DFT results

Calculations on the complex formed by substitutional Al on the Ga site and interstitial F in hexagonal gallium(III) nitride (charge 0, spin 1/2, about Cs symmetry, nucleus: Ga with 4 N at 1.94 to 1.95 Å, 1.94 Å from the atom with the most spin, mean of 2 alike) with hybrid DFT (HSE06) (remark: this charge is never the stable one; the isotropic part lacks core polarization) yield a ⁶⁹Ga A-tensor eigenvalue of least magnitude of -61.7 MHz, a ⁶⁹Ga A-tensor eigenvalue of intermediate magnitude of -63.5 MHz and a ⁶⁹Ga A-tensor eigenvalue of largest magnitude of -66.8 MHz.